Computed values

HISS run on MgHg2ZnS4 (R3m, #160), (11-20) slab, 4.0 Å thin film finished: calculated min. direct gap = 3.722 eV
r2SCAN+D3(BJ)-ATM run on ZrBrCl (P21/m, #11) (remark: doubtful) finished: CBM effective mass = 0.67 mₑ
WC run on Mg2CdZnSe4 (I-42m, #121), (100) slab, 14.8 Å thin film (remark: doubtful: it includes the strain energy of another functional's geometry) finished: surface formation energy = 1.12 J m⁻²
r2SCAN run on Ti3Rh2In3 (P-62m) finished: electronic density of states near the Fermi level (within about 0.4 eV) = 0.583 states/eV per atom
HSE06 run on Mg2Au4AgAl (R-3m), (11-20) surface, 9.1 Å film finished: vacuum work function = 4.38 eV
PBEsol+D3 run on Zn2In2O5 (R3m, #160), (11-20) slab, 6.9 Å thin film finished: CBM depth below vacuum = 4.80 eV
r2SCAN run on alpha-VIr (Cmmm), (100) surface, 8.6 Å film finished: electronic density of states near the Fermi level (within about 0.2 eV) = 1.109 states/eV per atom
r2SCAN run on LuZn2 (Imma), (110) surface, 9.1 Å film finished: surface formation energy = 1.58 J m⁻²
PBEsol run on Y2Ni4Ga3Si (P-4m2, #115), neutral missing Ni atom (site 2 of 3), 30-site supercell, all Δμ = 0 relative to the elemental phases finished: formation enthalpy = 1.00 eV
r2SCAN+rVV10 run on Zr2O (P-3m1, #164), (11-20) slab, 6.5 Å thin film finished: surface formation energy = 2.18 J m⁻²
SevenNet-l3i5+D3(BJ) (machine-learned potential) run on Lu2Zr2O7 (C2/m), (010) surface, 9.2 Å film finished: surface formation energy = 1.40 J m⁻²
r2SCAN run on Rb2K2BeAs2 (R-3m, #166), (11-20) slab, 11.4 Å thin film finished: CBM depth below vacuum = 1.80 eV
PBEsol run on CoCuInBi (Pmc21, #26) finished: calculated bandgap = 0.00 eV
HSE06 run on Sc2SbSe (Pnma, #62), (100) slab, 10.2 Å thin film finished: electronic density of states near the Fermi level (within about 0.2 eV) = 0.458 states/eV per atom
PBEsol run on LiIrF6 (R-3, #148), neutral missing Ir atom, calculated in a cell of 32 atoms finished: electronic density of states near the Fermi level (within about 0.4 eV) = 0.893 states/eV per atom, spin polarisation in the vicinity of the Fermi level = -4.56 %, total spin moment per cell = 6.201 μ_B, max. atomic spin moment m_s = 1.071 μ_B
PBEsol run on LiMgBN2 (I-4m2), (100) surface, 15.1 Å film finished: surface formation energy = 0.73 J m⁻²
TM run on BaAg2Zn2 (I4/mmm, #139), (100) slab, 4.7 Å thin film finished: vacuum work function = 3.21 eV
r2SCAN run on ScPt3Al2 (P63/mmc) finished: electronic density of states near the Fermi level (within about 0.4 eV) = 0.265 states/eV per atom
vdW-DF-C09 run on CrSb3Se4S4 (C2/m, #12) finished: net spin moment = 0.15 μB per atom
SevenNet-0 (machine-learned potential) run on MgRu2Ge2 (P4/mbm), Au substituting for Ru, 1 in 12 finished: ΔE_sub = 0.52 eV
optB88-vdW run on BaRuP (P4/nmm, #129), (101) slab, 14.9 Å thin film finished: electronic density of states near the Fermi level (within about 0.2 eV) = 0.643 states/eV per atom
r2SCAN run on CaTi2N3 (Immm, #71), (100) slab, 9.9 Å thin film finished: mean nearest-neighbour (NN) spacing = 2.020 angstrom, slab thickness between the outermost nuclei = 8.330 angstrom, shortest interatomic distance = 1.840 angstrom
r2SCAN run on Mg5Zn3O8 (Pm) (remark: doubtful: it includes the strain energy of another functional's geometry) finished: mixing energy relative to ZnO and MgO in the R3m structure = -6.570 meV per atom
LDA run on KHS (Pmc21, #26), P atom occupying a S lattice site (site 2 of 2), 1 of 8 replaced (remark: doubtful: differences from other cells or methods may come from unequal k-meshes, smearings or other settings) finished: max. atomic spin moment m_s = 0.345 μ_B
HISS run on Ca4IrCu (C2/c, #15), (001) slab, 10.6 Å thin film (remark: doubtful: it includes the strain energy of another functional's geometry) finished: surface formation energy = 0.72 J m⁻²
v2-sregTM run on Fe5CoNi4, (110) thin film, approximately 8 Å in thickness, {310}-oriented with respect to the parent tetragonal axes finished: calculated bandgap = 0.00 eV
r2SCAN run on Cd2HgZnS4 (P1, #1), neutral missing Zn atom, 32-site supercell, all Δμ = 0 relative to the elemental phases finished: formation enthalpy = 4.43 eV
PBEsol run on SrCuNiP2 (I-4m2), (100) surface, 8.0 Å film finished: calculated bandgap = 0.00 eV
rVV10 run on BiInTeS2 (Pm) finished: bulk modulus K = 34 GPa
HSE03 run on InGa2BAs4 (R3m, #160) finished: calculated bandgap = 0.00 eV
rMS-RPBEl run on HfRhNiSn (F-43m, #216), neutral antisite Hf on the Ni sublattice, calculated in a cell of 32 atoms finished: electronic density of states near the Fermi level (within about 0.4 eV) = 0.660 states/eV per atom
r2SCAN run on RhCoNi4Al6 (Pmm2) finished: electronic density of states near the Fermi level (within about 0.4 eV) = 0.403 states/eV per atom, spin polarisation in the vicinity of the Fermi level = -7.76 %, max. atomic spin moment m_s = 1.090 μ_B